r²SCAN+U gives CCrNaO7P (P2_1, monoclinic) a V/N of 12.7 Å^3/atom. r²SCAN gives CLa8Ni2 (C2/m, monoclinic) a V/N of 30.3 Å^3/atom.